Task: estimate the DD-PBE0 on HSE06 geometries result for the titanium–gallium complex (Ti_Hf–Ga_Hf) in HfZrO₄ in No. 7 (polar orthorhombic phase, Hf and Zr in alternate (001) planes, charge 0, spin 1/2, about C1 symmetry, nucleus: Ga with 4 O at 1.90 to 1.97 Å, part of the defect, 2.81 Å from the atom with the most spin) (remark: a lower, rearranged state exists; the isotropic part lacks core polarization).
Answer: isotropic ⁶⁹Ga hyperfine coupling a -9.45 MHz and axial ⁶⁹Ga hyperfine coupling b (A∥ = a + 2b) 0.39 MHz

Q: What does RPBE give for GB diffusion of Co in the Σ5 (310)[001] symmetric tilt GB of fcc Cu (remark: the same calculation in r2SCAN missed its lab check)?
A: The migration barrier of the pair of substitutional Co and a vacancy on Cu sites (along [001]) is 0.55 eV, the migration barrier of the pair of substitutional Co and a vacancy on Cu sites (along [1-30]) is 0.71 eV, the migration barrier of the Co interstitial or interstitialcy (along [001]) is 0.41 eV and the migration barrier of the Co interstitial or interstitialcy (along [1-30]) is 0.81 eV.

Q: What does r2SCAN give for (001) cleavage through a layer of substitutional Fe on Mo sites in MoSi₂ in No. 139 (C11b structure, Fe sheet of 2.44 nm⁻² or 1 per 4 primitive surface cells, uncharged cell, fracture plane between atomic layers spaced 1.33 Å, Si outermost on each face, relaxed cleaved surface carrying the Fe)?
A: The work function (of the face with Fe) is 4.7 eV.

Task: estimate the B3LYP-D4/C-PCM result for the first transition state in the aqueous cleavage of the Si-N bond of Si(NH2)F2-N(SiH3)2 (a cluster model of silicon nitride) by F⁻ with NH4⁺ (3 further explicit waters, etchant at 1 mol/L, its parts already together, associative path; at this point: Si-F forms) (remark: the vibrations don't confirm a saddle).
Answer: Si-N distance (bond to the leaving group) 1.698 Å, magnitude of the imaginary frequency 27 cm-1, Si-F distance (forming bond) 3.153 Å and angle between the forming bond and the bond to the leaving group 76 degrees

Q: What does r2SCAN give for a SiO₂(001) slab in No. 92 (α-cristobalite structure, 20.7 Å slab, relaxed in the 1×1 cell, cut between atomic planes 0.79 Å apart, with O outermost on both sides, for the O atom 0.85 Å below the outermost atom) (remark: may depend on the slab's thickness; the slab may have begun to change phase, so it may depend on the thickness)?
A: The outward displacement from the bulk site is 0.75 Å, the lateral displacement from the bulk site is 1.08 Å, the Bader charge is -1.62 e and the shortest O-Si distance is 1.601 Å.

Task: estimate the PBEsol result for interfacial diffusion of Th at the Ir(111)/TaN(0001) coincidence interface with Ta-terminated WC-type TaN (16:13 surface unit cells, twist angle 13.9°, in-plane strain in TaN of 2.7% and 2.7%) (remark: the same calculation in r2SCAN missed its lab check; an idealized interface).
Answer: energy of the substitutional Th above the most stable state of Th there 0.00 eV and energy of the pair of substitutional Th and a vacancy on Ir sites above the most stable state of Th there 0.19 eV

Q: What does LDA give for a rutile TiO₂ supercell (16 formula units) with 1 Sb substituting for Ti and 1 N for O (energetically lowest arrangement found, zero-stress geometry, Fmm2, a_rutile ≤ b_rutile (ideal rutile cell)) (remark: the same calculation in PBEsol on the r2SCAN+rVV10 structure missed its lab check)?
A: The optical permittivity along a is 7.21, the optical permittivity along b is 7.21 and the optical permittivity along c is 8.70.

Task: estimate the rev-vdW-DF2 result for the band of the symmetric C-H stretch of CH3 bonded to C (2 modes per cell) at the reacting site before the step O-AlMe(OiPr)* + H2O → O-Al(OH)(OiPr)* + CH4 (earlier: AlMe2(OiPr) monomer binds at O-H and loses Me as CH4) on amorphous InGaZnO₄ with a surface OH density of 6.9 nm⁻² (supercell cross-section 1.2 nm²) (remark: such values missed their lab check in r2SCAN+rVV10; one small patch, and a learned potential made the glass).
Answer: harmonic wavenumber (intensity-weighted mean) 2930 cm-1